We ran DFT-PBEsol on a film, in (100) orientation, of CaZn2GaSi (slab thickness of about 8 Å, indexed in the ordered cell, Ca atoms nearest the surface replaced with Sr) (remark: doubtful) and found that its density of states N(E) averaged over approximately E_F ± 0.2 eV is 0.301 states/eV per atom.
We ran DFT-HSE06 on a (010) slab of Ca2Pt2In (space group C2/c, No. 15) (slab thickness = 8.5 Å) and found that its density of states N(E) averaged over approximately E_F ± 0.2 eV is 0.357 states/eV per atom.
We ran DFT-HSE06 on a (100) slab of SrRuRhP2 (space group I-4m2, No. 119) (slab thickness = 3.9 Å) (remark: doubtful) and found that its density of states N(E) averaged over approximately E_F ± 0.2 eV is 0.454 states/eV per atom.
When RuIr2Si2 (space group P-3m1) is calculated with WC, the density of states N(E) averaged over approximately E_F ± 0.2 eV is 0.546 states/eV per atom.
When a (100) slab of CaRhNiSi2 (space group I-4m2, No. 119) (slab thickness = 5.9 Å) is calculated with MS-B86bl, the density of states N(E) averaged over approximately E_F ± 0.2 eV is 0.510 states/eV per atom.
We ran DFT (LDA) on PuIn (space group P4/mmm, No. 123) and found that its density of states N(E) averaged over approximately E_F ± 0.2 eV is 2.311 states/eV per atom, its ⟨v_F⟩ is 1.807 10⁵ m/s, its spin polarization around the Fermi energy is 76.35 % and its maximum site-projected spin moment is 5.065 Bohr magnetons.
We ran DFT-r2SCAN on a (10-10) slab of HfTiN2 (space group P-3m1, No. 164) (slab thickness = 6.2 Å) and found that its density of states N(E) averaged over approximately E_F ± 0.2 eV is 0.482 states/eV per atom.
We ran optPBE-vdW on the (010) surface of BaSr2RhO5 (space group Immm) (5.9 Å film) and found that its density of states N(E) averaged over approximately E_F ± 0.2 eV is 0.466 states/eV per atom, its spin polarization around the Fermi energy is -56.73 % and its maximum site-projected spin moment is 0.481 Bohr magnetons.
When a film, in (110) orientation, of Ag3Cu (around 8 Å thick, {100} surface in the parent cubic setting) is calculated with HSE12s (remark: doubtful), the density of states N(E) averaged over approximately E_F ± 0.2 eV is 0.300 states/eV per atom.
We ran vdW-DF on a (11-20) slab of SrAu6Si (space group R-3m, No. 166) (slab thickness = 10.1 Å) and found that its density of states N(E) averaged over approximately E_F ± 0.2 eV is 0.290 states/eV per atom.
We ran MGGAC on a film, in (10-10) orientation, of NiGe (thickness ≈ 10 Å, Pd substituted for the outermost Ni) and found that its density of states N(E) averaged over approximately E_F ± 0.2 eV is 0.496 states/eV per atom.
We ran BEEF-vdW on ScPd2In2 (space group P-3m1) and found that its density of states N(E) averaged over approximately E_F ± 0.2 eV is 0.383 states/eV per atom.
We ran r²SCAN+SOC on the (11-20) surface of HfTi2C2 (space group R-3m) (7.9 Å film) and found that its density of states N(E) averaged over approximately E_F ± 0.2 eV is 0.608 states/eV per atom.
We ran vdW-DF-cx+U on a film, in (001) orientation, of La5P4As (around 11 Å thick, {110} surface in the parent cubic setting) and found that its density of states N(E) averaged over approximately E_F ± 0.2 eV is 0.353 states/eV per atom.
When a (110) film of Pd2AgSb (about 9 Å thick (on the ordered crystal's own axes), with Cu for the outermost Ag) is calculated with DFT-HSE06 (remark: doubtful), the density of states N(E) averaged over approximately E_F ± 0.2 eV is 0.403 states/eV per atom.
We ran HSEsol+SOC on WRuGe2 (space group Fm-3m, No. 225) and found that its density of states N(E) averaged over approximately E_F ± 0.2 eV is 1.019 states/eV per atom and its ⟨v_F⟩ is 3.628 10⁵ m/s.